Within band alignment (HSE06, as a correction to r2SCAN), a (1 1 -1)-oriented surface of Gd₂Mo₃O₁₂ in C2/c (remark: about 0.7 eV less on a face of like energy) is found to have a HSE06 valence band offset (hole barrier) from GaAs of 4.27 eV.

Within band alignment (HSE06, as a correction to r2SCAN), a (0 1 0)-oriented surface of monoclinic SrBiO₃ (remark: about 0.4 eV less on a face of like energy) is found to have a HSE06 valence band offset (hole barrier) from GaAs of -0.11 eV and a minimum carrier injection barrier from GaAs at the lowest-energy surface in HSE06 of -0.11 eV.